At the PBEsol level, KLaPbF6 (P3) shows an elastic constant C13 of 34.07 GPa, an elastic constant C33 of 99.71 GPa, an elastic constant C44 of 24.64 GPa, a Poisson's ratio (Hill average) of 0.311, a longitudinal speed of sound in a polycrystal of 3.874 km/s and a transverse speed of sound in a polycrystal of 2.030 km/s. According to PBEsol, tetragonal Ti4NbCo (#123) has an elastic constant C13 of 129.2 GPa, an elastic constant C33 of 155.1 GPa, an elastic constant C44 of 49.11 GPa, a largest spin moment on one atom of 0.323 μB, a Poisson's ratio (Hill average) of 0.381 and a longitudinal speed of sound in a polycrystal of 5.624 km/s.